DFT results

Task: estimate the r2SCAN+rVV10 result for ErSCl (Pmmn, #59).
Answer: density-of-states mass md* for holes 2.3 m0, effective density of states for holes at room temperature 8.8e+19 cm⁻³ and splitting of the top two valence bands 0.01 eV

Task: estimate the DFT (r2SCAN) result for Ti5Mn3 (P4/mmm).
Answer: free-carrier plasma frequency 3.59 eV, root-mean-square Fermi velocity 3.18 ×10⁵ m/s, ρ0 × λ 13.2 ×10⁻¹⁶ Ω m², ωp,min 2.34 eV, largest principal plasma frequency 4.07 eV and best-axis ρλ 10.1 ×10⁻¹⁶ Ω m²